DFT results

Compound; Case; Theory; Mean distance to the nearest neighbour [Å]; Distance between the film's outermost nuclei [Å]; Shortest distance between two atoms [Å]
(100) rutile VO2 surface; film thickness 6.9 Å; DFT-PBE; 1.842; 6.543; 1.788